Calculations on a (001)-oriented surface of Sc2Ti2CBi2 in I4/mmm, no. 139 (22.3 Å thick) with r2SCAN yield a work function of 3.09 eV.
With LDA, we obtain for Ba2MgH6 in P-3m1 a volume of 13.2 Å³/atom.
Calculations on a (010)-oriented surface of SrCaAg3 in Cmcm, no. 63 (13.9 Å thick) with PET-MAD-S 1.6 (machine-learned potential) yield a surface energy of 0.56 J/m2.
Calculations on a nickel atom occupying a platinum lattice site in Ta5VPt2 in P-4m2, no. 115 (1 of 8 replaced) with PBEsol+DMFT yield a largest lasting moment of a d shell in the paramagnet of 0.649 μB and a largest instantaneous moment of a d shell of 1.968 μB.
Calculations on a neutral Se-on-S antisite (next to 1 Cd and 3 Mg) in MgCd4S3Se2 in P1 (30-atom cell, from the pure elements) with AM05 (remark: doubtful: it includes the strain energy of another functional's geometry) yield a formation energy of 0.32 eV.
Calculations on LiOsF6 in R-3, no. 148 with r2SCAN+rVV10 yield a largest spin moment on one atom of 2.280 μB.
With r2SCAN, we obtain for ZrMn6GaSn5 in P-6m2, no. 187 a density of states within about 0.4 eV of the Fermi level of 0.649 states/eV per atom, a spin polarisation near the Fermi level of -39.95 % and a largest spin moment on one atom of 3.709 μB.
Calculations on a (010)-oriented surface of Y3RhNi in P2_1/m, no. 11 (11.8 Å thick) with HSE06 yield a work function of 3.04 eV.
Calculations on Ca2PdRh3Ge2P2 in C2, no. 5 with PBEsol yield a formation energy of -0.89 eV/atom.
With SOGGA11, we obtain for a neutral titanium-on-copper antisite defect in TiRhPdCu in Pmmm, no. 47 (calculated in a cell of 32 atoms) a density of states within about 0.4 eV of the Fermi level of 0.592 states/eV per atom.
With PET-OMat-S (machine-learned potential), we obtain for a platinum atom occupying a silicon lattice site in Nb5Si3 in P6_3/mcm, no. 193 (1 of 12 replaced) a substitution energy of 0.52 eV.
With r2SCAN, we obtain for a tin atom occupying a gallium lattice site in Ga6Ge5 in R-3c, no. 167 (1 of 36 replaced) a lattice constant a of 11.56 Å, a lattice constant c of 11.62 Å, a mean distance from the doped site to its 5 nearest neighbours of 2.750 Å and a change in volume per atom of 1.347 %.